First-principles data

| Compound | System | Functional | Remark | Result |
|---|---|---|---|---|
| gas-phase oxidative addition RhCp + CH3OH → RhH(CH3O)Cp | - | r2SCAN-D4//ωB97X-D3(BJ) | the same calculation in ωB97M-V missed its lab check on activation energies | enthalpy barrier at 298 K with respect to the free reactants on the singlet potential energy surface -42.2 kJ/mol |
| gas-phase reaction TaO(NMe2)3 → Ta(O)H(NMe2)2 + MeN=CH2 | - | r2SCAN-D4//PBE0-D3(BJ) | not checked against measurements; the saddle lies below the separated products | enthalpy of activation, ΔH‡, at T = 298 K for one step 190.7 kJ/mol |
| gas-phase reaction MgCp2 + HF → MgCpF + CpH | - | ωB97M-V//PBE0-D3(BJ) | not checked against measurements; the reactants first form a complex; the barrier from the reactants' complex may be much higher | one-step enthalpic barrier at 298 K, measured from the isolated reactants -24.4 kJ/mol; Δ‡G (one step, 298 K, 1 bar, from separated reactants) 14 kJ/mol; Δ‡G (one step, 500 K, 1 bar, from separated reactants) 41 kJ/mol; Δ‡G (one step, 700 K, 1 bar, from separated reactants) 68 kJ/mol |
| the gas-phase reaction BiH2(NHtBu) → BiH2(NH2) + Me2C=CH2 | - | ωB97M-V//PBE0-D3(BJ) | not checked against measurements | enthalpy of activation, ΔH‡, at T = 298 K for one step 262.0 kJ/mol; Gibbs free energy of activation at 298 K and 1 bar (one step) 260 kJ/mol; Gibbs free energy of activation at 500 K and 1 bar (one step) 260 kJ/mol; Gibbs free energy of activation at 700 K and 1 bar (one step) 260 kJ/mol |
| oxidative addition reaction Ru(C6H6) + CH3OH → RuH(C6H6)(CH3O) in the gas phase | - | PW6B95-D3(BJ)//ωB97X-D3(BJ) (ωB97X-V for some structures) | the same calculation in ωB97M-V missed its lab check on activation energies | activation enthalpy ΔH‡ at 298 K for the triplet pathway from isolated reactants 34.8 kJ/mol |
| gas-phase reaction Ru(EtCp)Et(CO)2 + NH3 → RuEt(NH2)(CO)2 + EtCpH | - | PBE0-D3(BJ) | not checked against measurements; the saddle lies below the separated products; the barrier from the reactants' complex may be much higher | one-step enthalpic barrier at 298 K, measured from the isolated reactants 135.2 kJ/mol; entropy of the transition state relative to the separated reactants at 298 K and 1 bar, single step -160 J/(mol K) |
| formation of AlH(N(CH3)2)(CH3) and SiH3CH3 from AlH(CH3)2 and SiH3N(CH3)2 by gas-phase ligand exchange | - | CCSD(T)//ωB97X-D3(BJ) | not checked against measurements | enthalpy barrier at 298 K with respect to the free reactants on the singlet potential energy surface 6.9 kJ/mol |
| gas-phase reaction CoCp(CO) + Si(OH)2(OSiH3)2 → CoH(OSi(OH)(OSiH3)2)Cp(CO) | second reactant: a molecular model of a geminal silanol; surface modeled: silica | PBE0-D3(BJ)//ωB97X-D3(BJ) | not checked against measurements | enthalpy barrier at 298 K with respect to the free reactants on the singlet potential energy surface 87.4 kJ/mol |
| gas-phase reaction Hf(N(CH3)2)4 + cyclo[CH2SiH2CH2SiH2] → Hf(CH2SiH2CH2SiH2N(CH3)2)(N(CH3)2)3 | second reactant: a molecular model of a carbosilane ring of two Si; surface modeled: a low-k organosilicate | PW6B95-D3(BJ)//ωB97X-D3(BJ) | not checked against measurements; another of the model's groups binds in the highest saddle, which may lie too low | enthalpy barrier at 298 K with respect to the free reactants on the singlet potential energy surface 11.2 kJ/mol |
| the gas-phase ligand exchange Ga(C2H5)3 + SiH2Cl2 → Ga(C2H5)2Cl + SiH2ClCH2CH3 | - | ωB97M-V//ωB97X-D3(BJ) | not checked against measurements | enthalpy barrier at 298 K with respect to the free reactants on the singlet potential energy surface 76.8 kJ/mol |
| gas-phase silylation Ni(CH2CHCH2)Cp + Si2H6 → Ni(SiH3)Cp + SiH3CH2CHCH2 | - | ωB97M-V//ωB97X-D3(BJ) | not checked against measurements | activation enthalpy ΔH‡ at 298 K for the triplet pathway from isolated reactants 87.3 kJ/mol |
| gas-phase reaction between TiI4 and SiF2 yielding the insertion product Ti(SiF2I)I3 | - | PBE0-D3(BJ)//ωB97X-D3(BJ) | the same calculation in ωB97M-V missed its lab check on activation energies | enthalpy barrier at 298 K with respect to the free reactants on the singlet potential energy surface -14.5 kJ/mol |
| gas-phase reaction HfCpCl3 + cyclo[NHSiH2NHSiH2] → Hf(NHSiH2NHSiH2Cl)CpCl2 | second reactant: a molecular model of a silazane ring of two Si; surface modeled: silicon nitride | ωB97M-V//ωB97X-D3(BJ) | not checked against measurements; a structure keeps a stray imaginary mode | enthalpy barrier at 298 K with respect to the free reactants on the singlet potential energy surface -14.2 kJ/mol |
| gas-phase reaction Si(NHMe)4 → SiH(NHMe)3 + HN=CH2 | - | r2SCAN-D4//PBE0-D3(BJ) | not checked against measurements | enthalpy of activation, ΔH‡, at T = 298 K for one step 313.6 kJ/mol |
| gas-phase reaction BCl3 + HF → BFCl2 + HCl | - | PBE0-D3(BJ) | not checked against measurements; the barrier from the reactants' complex may be much higher | one-step enthalpic barrier at 298 K, measured from the isolated reactants 54.2 kJ/mol; entropy of the transition state relative to the separated reactants at 298 K and 1 bar, single step -135 J/(mol K) |
| gas-phase reaction Pd(hfac)2 + HF → PdF(hfac) + Hhfac | hfac: hexafluoroacetylacetonato | r2SCAN-D4//PBE0-D3(BJ) | not checked against measurements; the saddle lies below the separated products; the barrier from the reactants' complex may be much higher | one-step enthalpic barrier at 298 K, measured from the isolated reactants 61.7 kJ/mol |